- magnesium antimonate (P3̄1m): MS-PBEl (remark: doubtful) hole mass (harmonic mean over directions) 3.334 m_e
- K2YBiTe4 (P2/m): AM05 hole mass (harmonic mean over directions) 0.533 m_e
- Ca₄TeSeF₄ (Cmmm): LDA hole mass (harmonic mean over directions) 0.579 m_e, energy of mixing from Ca2TeF2 and Ca2SeF2 in the I4/mmm structure 9.053 meV/atom
- SrCd₂O₃ (Immm): r²SCAN hole mass (harmonic mean over directions) 1.093 m_e
- ZnCdAl₂Br₈ (P1): HSE06+D3(BJ) (remark: doubtful) hole mass (harmonic mean over directions) 2.536 m_e
- NaLi₂Au₃C₆ (R32): PBEsol hole mass (harmonic mean over directions) 1.153 m_e, shear modulus (Hill average) 20.36 GPa, Young's modulus (Hill average) 52.07 GPa, highest zone-centre vibration of the computed cell 1992 cm⁻¹, energy of mixing from LiAuC2 and NaAuC2 in the P-6m2 structure 1.236 meV/atom, Poisson's ratio (Hill average) 0.279
- NaAsSe₃ (C2/m): r²SCAN hole mass (harmonic mean over directions) 0.492 m_e
- Sr4As2HBr (R-3m): TPSS hole mass (harmonic mean over directions) 0.788 m_e
- Sr₃Sc₂O₆ (I4/mmm): WC hole mass (harmonic mean over directions) 1.256 m_e
- AcLaTl2S4 (P2/m): PBEsol hole mass (harmonic mean over directions) 0.376 m_e, shear modulus (Hill average) 21.65 GPa, Young's modulus (Hill average) 55.82 GPa, highest zone-centre vibration of the computed cell 246.2 cm⁻¹, Poisson's ratio (Hill average) 0.289, longitudinal speed of sound in a polycrystal 3.362 km/s
- In3Ga3As4P2 (P3m1): r2SCAN+D3(BJ)-ATM+SOC (remark: doubtful: the gap is so narrow that the bands may be inverted) hole mass (harmonic mean over directions) 0.116 m_e
- CaH₄O₂BrCl (Imm2): HSE06 (remark: doubtful) hole mass (harmonic mean over directions) 1.830 m_e
- Cd₃PbTe₄ (Pmm2): r²SCAN hole mass (harmonic mean over directions) 0.758 m_e
- InAlS₃ (R32): TASK hole mass (harmonic mean over directions) 0.715 m_e
- TlSrBr3 (R3c): r2SCAN+rVV10 hole mass (harmonic mean over directions) 2.427 m_e
- CaMoS₄ (I4₁/a): PBEsol hole mass (harmonic mean over directions) 1.057 m_e, shear modulus (Hill average) 12.52 GPa, Young's modulus (Hill average) 34.21 GPa, elastic constant C11 68.34 GPa, elastic constant C12 34.77 GPa
- SrCaSc₂P₂O₂ (Pm): LDA hole mass (harmonic mean over directions) 0.512 m_e
- Cs₄Au₂PBi (Amm2): optB88-vdW hole mass (harmonic mean over directions) 1.083 m_e
- Hg₂As₃P (Pc): r²SCAN hole mass (harmonic mean over directions) 0.511 m_e, highest zone-centre vibration of the computed cell 350.7 cm⁻¹, energy of mixing from HgP2 and HgAs2 in the Pna21 structure 20.01 meV/atom
- cesium hexachloroantimonate (R3̄): LDA (remark: doubtful) hole mass (harmonic mean over directions) 2.003 m_e
- NaPSe₃ (C2/m): PBEsol hole mass (harmonic mean over directions) 0.484 m_e
- Pb₂GaNbO₆ (I4/m): rMGGAC (remark: doubtful) hole mass (harmonic mean over directions) 0.481 m_e
- AgZnSO₄F (C2/c): BEEF-vdW (remark: doubtful) hole mass (harmonic mean over directions) 6.530 m_e
- Ca₄P₂ClBr (P2/m): PBEsol hole mass (harmonic mean over directions) 0.685 m_e, shear modulus (Hill average) 23.39 GPa, Young's modulus (Hill average) 58.33 GPa, Poisson's ratio (Hill average) 0.247, longitudinal speed of sound in a polycrystal 5.021 km/s
- Li₅H₄F (C2/m): PBEsol hole mass (harmonic mean over directions) 0.768 m_e
- LuInSb₂O₈ (Cm): r²SCAN (remark: doubtful) hole mass (harmonic mean over directions) 7.099 m_e
- KLiB₂O₄ (I4̄): SOGGA hole mass (harmonic mean over directions) 2.084 m_e, highest zone-centre vibration of the computed cell 968.8 cm⁻¹
- MgSbTe₂Br (C2/m): r²SCAN hole mass (harmonic mean over directions) 0.535 m_e
- CsNaHgO₂ (I4mm): TASK hole mass (harmonic mean over directions) 1.717 m_e
- AlB₂P₂Sb (P3m1): revTPSS hole mass (harmonic mean over directions) 0.283 m_e
- Pb₂SeBr₂ (R3̄m): rVV10 hole mass (harmonic mean over directions) 0.479 m_e, shear modulus (Hill average) 12.11 GPa, Young's modulus (Hill average) 31.34 GPa, elastic constant C11 48.96 GPa, elastic constant C12 16.15 GPa
- Hf₂N₂Se (Immm): WC hole mass (harmonic mean over directions) 0.279 m_e